1. tetragonal Ta2Nb2CuAgAl10 [I4/mmm], +3% (001) biaxial strain, out-of-plane dimension fixed: GGA-PBE calculated E_g 0.00 eV
2. tetragonal Nb6RhPt [P4/mmm]: PET-MAD-S 1.6 (machine-learned potential) lowest zone-center optical phonon frequency (negative if imaginary) 31.19 cm⁻¹
3. Cs2WI6 [Fm-3m]: GGA-PBEsol DOS within ~0.2 eV of E_F 1.065 states/eV per atom, G_Hill 6.60 GPa, modulus of elasticity (Hill average) 16.89 GPa, elastic stiffness coefficient c11 18.52 GPa, elastic stiffness coefficient c12 9.86 GPa, elastic stiffness coefficient c44 8.76 GPa
4. trigonal TiMoN2 [P-3m1], at the lattice parameters of ZrMoN2: rev-vdW-DF2 average electron speed at the Fermi level 3.208 10⁵ m/s
5. AsVSe4, nanosheet: DFT-LDA (remark: doubtful) DOS within ~0.2 eV of E_F 0.364 states/eV per atom
6. B3 AlP: DFT-LDA calculated E_g 1.46 eV [observed: band gap = 2.45 eV (300 K)]
7. tetragonal PtAl2 [I4/mmm], (001) plane strained biaxially by -3%: GGA-PBE lowest zone-center optical phonon frequency (negative if imaginary) 179.2 cm⁻¹
8. PbGe7 [P3m1]: GGA-PBE volume 26.1 A^3/atom